Relaxed structures from a DFT study of SiH2Cl2 adsorbed on Si-terminated C54-TiSi2(111) precovered with 15.4 F per nm²

They can include metastable forms and reference structures, such as a clean host or a free molecule. Learned potentials proposed many of the starting structures, and made any amorphous part.

A slab (Cl2F21H2Si49Ti24), relaxed in rev-vdW-DF2 with the first 30 atoms held:
98
Lattice="11.8869 0 0 -3.2621 11.4608 0 0 0 25" pbc="T T F"
Si 0.07 2.651 6
Si 6.014 2.651 6
Si 2.945 6.471 6
Si 8.889 6.471 6
Si -0.123 10.292 6
Si 5.82 10.292 6
Si 3.042 1.896 6.934
Si 8.986 1.896 6.934
Si -0.026 5.716 6.934
Si 5.917 5.716 6.934
Si 2.849 9.536 6.934
Si 8.792 9.536 6.934
Ti 5.072 0.384 7.256
Ti 11.016 0.384 7.256
Ti 2.004 4.204 7.256
Ti 7.947 4.204 7.256
Ti -1.065 8.024 7.256
Ti 4.879 8.024 7.256
Ti -0.968 3.448 8.19
Ti 4.975 3.448 8.19
Ti 1.907 7.269 8.19
Ti 7.85 7.269 8.19
Ti -1.162 11.089 8.19
Ti 4.782 11.089 8.19
Si 1.062 1.936 8.512
Si 7.005 1.936 8.512
Si 3.937 5.757 8.512
Si 9.88 5.757 8.512
Si 0.868 9.577 8.512
Si 6.812 9.577 8.512
Si 3.983 1.161 9.418
Si 9.953 1.207 9.42
Si 0.944 5.023 9.413
Si 6.845 4.96 9.411
Si -2.069 8.86 9.416
Si 3.782 8.868 9.393
Si 2.856 3.461 9.625
Si 5.657 7.313 9.556
Si 8.838 3.498 9.75
Si -0.129 7.272 9.671
Si 2.718 11.123 9.709
Si 8.625 11.085 9.681
Si 5.961 2.575 10.639
Si 2.873 6.457 10.729
Si 8.999 6.611 10.659
Si -0.191 10.311 10.749
Si 5.725 10.294 10.726
Si -0.072 2.661 10.763
Ti 7.822 8.883 10.908
Ti 1.92 1.117 10.953
Ti 7.982 1.165 11.028
Ti 4.913 4.889 11.035
Ti -1.015 5.018 11.038
Ti 1.845 8.802 10.97
Si 6.859 6.642 11.527
Si 3.827 2.569 11.759
Ti 10.814 0.33 11.932
Ti 1.859 4.125 11.914
Ti 4.756 7.936 11.902
Ti -1.068 8.045 11.895
Ti 4.929 0.294 11.96
Ti 7.599 4.219 11.994
Si 9.817 2.792 12.188
Si 0.923 6.514 12.2
Si -2.182 10.334 12.218
Si 3.83 10.338 12.201
F 5.729 4.615 12.847
Si 7.303 1.543 13.419
Si 1.343 1.595 13.362
Si 10.089 5.638 13.39
F 1 3.244 13.645
F 3.82 7.073 13.724
F -2.005 7.303 13.683
F 0.696 10.879 13.665
F -0.186 1.08 13.807
F 5.684 1.255 13.794
F 9.977 2.859 13.833
F 8.482 5.308 13.758
F 5.889 8.464 13.789
Si 0.332 9.225 13.823
F 6.666 10.812 13.818
F 7.313 3.121 13.924
F 2.964 4.762 13.883
F -2.17 10.325 13.888
Si 2.381 6.293 14.019
F 1.916 8.812 14.116
Si 5.264 9.984 14.061
F 7.962 0.87 14.744
F 2.205 1.33 14.679
F -1.032 5.279 14.751
H 6.167 5.861 15.081
F -0.228 9.118 15.315
F 2.105 6.47 15.563
F 4.968 9.891 15.611
Cl 4.866 3.59 16.306
Si 6.033 5.281 16.437
H 7.333 4.915 17.045
Cl 5.1 6.685 17.608

A slab (Cl2F21H2Si49Ti24), relaxed in rev-vdW-DF2 with the first 30 atoms held:
98
Lattice="11.8869 0 0 -3.2621 11.4608 0 0 0 25" pbc="T T F"
Si 0.07 2.651 6
Si 6.014 2.651 6
Si 2.945 6.471 6
Si 8.889 6.471 6
Si -0.123 10.292 6
Si 5.82 10.292 6
Si 3.042 1.896 6.934
Si 8.986 1.896 6.934
Si -0.026 5.716 6.934
Si 5.917 5.716 6.934
Si 2.849 9.536 6.934
Si 8.792 9.536 6.934
Ti 5.072 0.384 7.256
Ti 11.016 0.384 7.256
Ti 2.004 4.204 7.256
Ti 7.947 4.204 7.256
Ti -1.065 8.024 7.256
Ti 4.879 8.024 7.256
Ti -0.968 3.448 8.19
Ti 4.975 3.448 8.19
Ti 1.907 7.269 8.19
Ti 7.85 7.269 8.19
Ti -1.162 11.089 8.19
Ti 4.782 11.089 8.19
Si 1.062 1.936 8.512
Si 7.005 1.936 8.512
Si 3.937 5.757 8.512
Si 9.88 5.757 8.512
Si 0.868 9.577 8.512
Si 6.812 9.577 8.512
Si 3.958 1.147 9.43
Si 9.947 1.211 9.406
Si 0.946 5.038 9.406
Si 6.829 4.97 9.406
Si -2.075 8.858 9.423
Si 3.783 8.866 9.394
Si 2.852 3.473 9.616
Si 5.678 7.328 9.567
Si 8.817 3.504 9.689
Si -0.132 7.279 9.678
Si 2.716 11.118 9.708
Si 8.612 11.087 9.698
Si 5.953 2.563 10.62
Si -0.035 2.679 10.692
Si 2.891 6.465 10.731
Si 9.001 6.599 10.675
Si 5.754 10.314 10.739
Si -0.204 10.31 10.766
Ti 7.803 8.838 10.9
Ti 1.896 1.108 11.028
Ti 7.96 1.157 10.981
Ti -1.006 5.014 11.031
Ti 1.845 8.806 10.973
Ti 4.922 4.878 11.058
Si 6.853 6.6 11.552
Si 3.819 2.565 11.725
Ti 1.867 4.142 11.902
Ti 4.782 7.946 11.897
Ti -1.065 8.035 11.913
Ti 4.935 0.293 11.958
Ti 10.824 0.398 11.968
Si 9.841 2.799 11.999
Ti 7.644 4.162 11.995
Si 0.946 6.52 12.202
Si -2.255 10.294 12.214
Si 3.846 10.341 12.213
F 5.795 4.474 12.848
Si 7.343 1.524 13.392
F 10.404 2.005 13.422
Si 10.098 5.58 13.369
Si 1.584 1.662 13.62
F 1.077 3.304 13.647
F 8.466 5.333 13.712
F 3.839 7.142 13.744
F 5.959 8.514 13.745
F 0.705 10.898 13.668
F 5.719 1.322 13.766
F -1.892 7.226 13.764
Si 0.316 9.247 13.836
F 6.739 10.866 13.819
F 3.068 4.803 13.856
F -2.389 10.232 13.865
F 7.514 3.074 13.964
Si 2.426 6.305 14.012
Si 5.33 10.03 14.063
F 1.88 8.816 14.178
F 2.922 1.792 14.511
F 7.973 0.791 14.712
F 0.533 1.134 14.709
F -1.11 5.021 14.709
H 6.196 6.019 15.011
F -0.295 9.206 15.311
F 2.121 6.445 15.555
F 5.079 9.886 15.617
Cl 5.077 3.71 16.328
Si 6.144 5.466 16.385
H 7.487 5.198 16.95
Cl 5.171 6.84 17.558

A slab (Cl2F21H2Si49Ti24), relaxed in rev-vdW-DF2 with the first 30 atoms held:
98
Lattice="11.8869 0 0 -3.2621 11.4608 0 0 0 25" pbc="T T F"
Si 0.07 2.651 6
Si 6.014 2.651 6
Si 2.945 6.471 6
Si 8.889 6.471 6
Si -0.123 10.292 6
Si 5.82 10.292 6
Si 3.042 1.896 6.934
Si 8.986 1.896 6.934
Si -0.026 5.716 6.934
Si 5.917 5.716 6.934
Si 2.849 9.536 6.934
Si 8.792 9.536 6.934
Ti 5.072 0.384 7.256
Ti 11.016 0.384 7.256
Ti 2.004 4.204 7.256
Ti 7.947 4.204 7.256
Ti -1.065 8.024 7.256
Ti 4.879 8.024 7.256
Ti -0.968 3.448 8.19
Ti 4.975 3.448 8.19
Ti 1.907 7.269 8.19
Ti 7.85 7.269 8.19
Ti -1.162 11.089 8.19
Ti 4.782 11.089 8.19
Si 1.062 1.936 8.512
Si 7.005 1.936 8.512
Si 3.937 5.757 8.512
Si 9.88 5.757 8.512
Si 0.868 9.577 8.512
Si 6.812 9.577 8.512
Si 4.033 1.181 9.429
Si 9.977 1.216 9.434
Si 0.935 5.004 9.423
Si 6.883 5.036 9.419
Si -2.135 8.845 9.445
Si 3.803 8.823 9.423
Si 2.884 3.426 9.663
Si 8.85 3.498 9.711
Si -0.178 7.253 9.677
Si 5.756 7.277 9.7
Si 8.647 11.068 9.688
Si 2.768 11.116 9.752
Si 5.6 10.248 10.547
Si -0.083 10.355 10.632
Si 5.995 2.676 10.696
Si 2.814 6.424 10.724
Si -0.026 2.683 10.758
Si 8.774 6.552 10.752
Ti 1.981 1.149 10.94
Ti 4.876 4.942 10.935
Ti -1.07 5.029 11.019
Ti 1.801 8.734 10.953
Ti 8.03 1.265 11.107
Ti 7.73 8.904 11.128
Ti 10.833 0.258 11.885
Si 3.912 2.62 11.868
Ti 1.885 4.105 11.944
Ti 7.755 4.254 11.933
Ti -1.127 8.09 11.876
Ti 4.547 8.077 11.931
Ti 4.989 0.32 11.958
Si 6.608 6.606 11.992
Si -1.974 10.383 11.992
Si 9.922 2.791 12.213
Si 0.847 6.5 12.229
F 2.855 9.259 12.551
Si 4.8 10.89 12.644
F 7.382 9.95 12.894
Si 1.369 1.506 13.353
Si 7.229 1.857 13.434
Si 10.158 5.602 13.394
F 0.835 10.795 13.604
F 1.01 3.132 13.689
F 6.749 3.452 13.694
F -2.056 7.251 13.678
F -0.124 0.857 13.806
F 5.724 1.2 13.823
F 10.14 2.83 13.847
F 8.606 5.125 13.836
F 3.611 7.185 13.831
F 2.922 4.794 13.894
Si -0.014 9.343 13.886
Si 2.252 6.29 14.111
F 5.692 8.514 14.578
F 2.241 1.192 14.656
F -0.906 5.318 14.745
F 1.18 8.621 14.731
F 7.943 1.574 14.847
Si 5.269 10.049 14.78
F -0.999 9.766 15.081
F 6.456 10.786 15.516
F 2 6.308 15.669
F 3.974 10.069 15.691
H 7.944 7.204 15.782
Cl 5.673 5.412 15.95
Si 7.114 6.588 16.843
H 7.885 5.738 17.777
Cl 6.203 8.091 17.911

A slab (F21Si48Ti24), relaxed in rev-vdW-DF2 with the first 30 atoms held:
93
Lattice="11.8869 0 0 -3.2621 11.4608 0 0 0 25" pbc="T T F"
Si 0.07 2.651 6
Si 6.014 2.651 6
Si 2.945 6.471 6
Si 8.889 6.471 6
Si -0.123 10.292 6
Si 5.82 10.292 6
Si 3.042 1.896 6.934
Si 8.986 1.896 6.934
Si -0.026 5.716 6.934
Si 5.917 5.716 6.934
Si 2.849 9.536 6.934
Si 8.792 9.536 6.934
Ti 5.072 0.384 7.256
Ti 11.016 0.384 7.256
Ti 2.004 4.204 7.256
Ti 7.947 4.204 7.256
Ti -1.065 8.024 7.256
Ti 4.879 8.024 7.256
Ti -0.968 3.448 8.19
Ti 4.975 3.448 8.19
Ti 1.907 7.269 8.19
Ti 7.85 7.269 8.19
Ti -1.162 11.089 8.19
Ti 4.782 11.089 8.19
Si 1.062 1.936 8.512
Si 7.005 1.936 8.512
Si 3.937 5.757 8.512
Si 9.88 5.757 8.512
Si 0.868 9.577 8.512
Si 6.812 9.577 8.512
Si 4.034 1.18 9.429
Si 9.976 1.216 9.435
Si 0.934 5.004 9.423
Si 6.885 5.036 9.419
Si -2.135 8.845 9.445
Si 3.802 8.824 9.42
Si 2.882 3.427 9.661
Si 8.851 3.497 9.714
Si -0.179 7.254 9.677
Si 5.755 7.277 9.697
Si 8.647 11.068 9.689
Si 2.771 11.117 9.754
Si 5.599 10.247 10.547
Si -0.082 10.356 10.632
Si 5.999 2.677 10.697
Si 2.813 6.423 10.721
Si -0.026 2.684 10.759
Si 8.773 6.553 10.75
Ti 1.981 1.15 10.939
Ti 4.877 4.943 10.933
Ti -1.07 5.03 11.021
Ti 1.802 8.734 10.952
Ti 8.031 1.261 11.116
Ti 7.73 8.905 11.127
Ti 10.836 0.26 11.886
Si 3.912 2.62 11.862
Ti 1.887 4.107 11.943
Ti 7.756 4.256 11.936
Ti -1.127 8.09 11.877
Ti 4.544 8.08 11.921
Ti 4.989 0.322 11.957
Si 6.606 6.611 11.987
Si -1.972 10.383 11.992
Si 9.923 2.792 12.217
Si 0.85 6.502 12.228
F 2.86 9.254 12.549
Si 4.824 10.881 12.659
F 7.387 9.949 12.896
Si 1.373 1.508 13.352
Si 7.226 1.863 13.443
Si 10.151 5.608 13.398
F 0.843 10.79 13.6
F 1.017 3.135 13.687
F 6.742 3.46 13.708
F -2.057 7.256 13.678
F -0.12 0.86 13.805
F 5.72 1.203 13.822
F 10.141 2.831 13.85
F 8.6 5.133 13.833
F 3.63 7.188 13.839
F 2.932 4.801 13.887
Si -0.009 9.342 13.885
Si 2.261 6.298 14.107
F 2.248 1.195 14.653
F -0.899 5.319 14.736
F 5.742 8.505 14.677
F 1.187 8.617 14.727
Si 5.3 10.038 14.801
F 7.938 1.576 14.854
F -0.988 9.773 15.08
F 6.466 10.812 15.532
F 2.018 6.31 15.667
F 3.994 10.074 15.699
